When the (C<sub>O</sub> + Lu<sub>Hf</sub>) complex in monoclinic HfO<sub>2</sub> (charge +2, spin 1/2, on the O site with 3 Hf at a mean 2.08 Å, about C1 symmetry, nucleus: O with 1 C at 1.37 Å, 1 Hf at 2.13 Å and 1 Lu at 2.28 Å, 1.37 Å from the atom with the most spin) is calculated with HSE06 hybrid DFT, the p contribution to the site's PAW-sphere spin magnetisation is 0.090 electrons. When the band of the Hf-O stretch of OH bonded to Hf (mixed with the bend of OH bonded to Hf; the lower in wavenumber of 2 such; 2 modes per cell) at the reacting site before the step Hf-O-H* + HfCl4 → Hf-O-HfCl3* + HCl (earlier: HfCl4 binds at O-H and loses Cl as HCl, then H2O replaces the grafted group's Cl with OH, releasing HCl (three times)) on hydroxylated α-cristobalite SiO<sub>2</sub>(101) (single silanols, 4.9 OH/nm²) (in-plane cell area of 1.6 nm²) is calculated with rev-vdW-DF2 (remark: not checked against measurements), the infrared band strength per cell for out-of-plane polarisation is 5.2 km/mol.